DFT results

crystal & case & method & remark & mixing energy relative to isostructural Al$_{4}$Te$_{2}$SeS and Ga$_{4}$Te$_{2}$SeS sheets [meV atom⁻¹] \\
\hline
AlGa$_{3}$Te$_{2}$SeS & two-dimensional structure & DFT-LDA & doubtful: it includes the strain energy of another functional's geometry & -25.01 \\